First-principles data

alpha-AgAlO$_{2}$ was studied in r2SCAN meta-GGA, where its bulk modulus K equals 174 GPa.

Zr$_{4}$Ti$_{3}$Ge$_{2}$C$_{6}$ (No. 194) was studied in DFT (PBEsol), where its bulk modulus K equals 195 GPa.

Bi13O20 (R3) was studied in r2SCAN meta-GGA, where its bulk modulus K equals 53 GPa.

Within r2SCAN+rVV10, ScGe2 (Cmcm) is found to have a bulk modulus K of 89 GPa.

Co$_{2}$Zn (No. 96) was studied in r2SCAN meta-GGA, where its bulk modulus K equals 161 GPa.

Within r2SCAN+rVV10, Ba$_{4}$Sb$_{2}$Te (No. 9) is found to have a bulk modulus K of 30 GPa.

Within r2SCAN meta-GGA, SmNiGa (No. 62) is found to have a bulk modulus K of 92 GPa.

Sr$_{3}$SiO$_{5}$ (No. 140) was studied in r2SCAN meta-GGA, where its bulk modulus K equals 95 GPa.

Within r2SCAN meta-GGA, BaMg$_{2}$Si$_{2}$O$_{7}$ (No. 15) is found to have a bulk modulus K of 69 GPa.

Cu4GeSe4 (R3m) was studied in r2SCAN meta-GGA, where its bulk modulus K equals 54 GPa.

Within r2SCAN+rVV10, CsTlI4 (P21/c) is found to have a bulk modulus K of 11 GPa.

Within r2SCAN meta-GGA, Rb$_{2}$CaO$_{2}$ (No. 60) is found to have a bulk modulus K of 38 GPa.

Ag$_{3}$SbS$_{3}$ (No. 19) was studied in r2SCAN meta-GGA, where its bulk modulus K equals 30 GPa.

Within r2SCAN meta-GGA, Sn$_{3}$Ge(PO$_{4}$)$_{4}$ (No. 4) is found to have a bulk modulus K of 54 GPa.

KCr3Ir2S8 (C2/m) was studied in r2SCAN meta-GGA, where its bulk modulus K equals 74 GPa.

Within r2SCAN meta-GGA, Ra$_{4}$TiO$_{6}$ (No. 139) is found to have a bulk modulus K of 83 GPa.

Within r2SCAN meta-GGA, Y$_{2}$Fe$_{3}$Co (No. 166) is found to have a bulk modulus K of 105 GPa.

BaMgSe$_{2}$ (No. 62) was studied in r2SCAN+rVV10, where its bulk modulus K equals 39 GPa.

Within r2SCAN meta-GGA, Sc6Os6AuGa16 (Fm-3m) is found to have a bulk modulus K of 132 GPa.

KCuCr$_{2}$O$_{4}$ (No. 164) was studied in r2SCAN+U, where its bulk modulus K equals 146 GPa.

Within r2SCAN meta-GGA, CsPd$_{15}$B$_{2}$S$_{2}$ (No. 5) is found to have a bulk modulus K of 68 GPa.

Within r2SCAN meta-GGA, Ba$_{3}$Mo$_{2}$O$_{9}$ (No. 167) is found to have a bulk modulus K of 77 GPa.

Ti4Sn2O9 (P321) was studied in r2SCAN meta-GGA, where its bulk modulus K equals 36 GPa.

Within r2SCAN meta-GGA, ScCo$_{2}$As (No. 225) is found to have a bulk modulus K of 159 GPa.

Within r2SCAN meta-GGA, MoPd$_{2}$ (No. 71) is found to have a bulk modulus K of 241 GPa.

Within r2SCAN meta-GGA, Al35CmN36 (P3m1) is found to have a bulk modulus K of 205 GPa.

Within r2SCAN+rVV10, Cu3Ga4Se8 (I-4m2) is found to have a bulk modulus K of 62 GPa.

K$_{3}$Gd$_{3}$O$_{5}$NH (No. 36) was studied in r2SCAN meta-GGA, where its bulk modulus K equals 80 GPa.

Ca$_{2}$BN$_{2}$H (No. 62) was studied in r2SCAN meta-GGA, where its bulk modulus K equals 72 GPa.

Zn$_{11}$SnTe$_{8}$Se$_{4}$ (No. 1) was studied in r2SCAN+rVV10, where its bulk modulus K equals 49 GPa.

Within r2SCAN meta-GGA, AgHgVO$_{4}$ (No. 43) is found to have a bulk modulus K of 63 GPa.

Pt$_{5}$Al$_{6}$O$_{12}$ (No. 189) was studied in r2SCAN meta-GGA, where its bulk modulus K equals 202 GPa.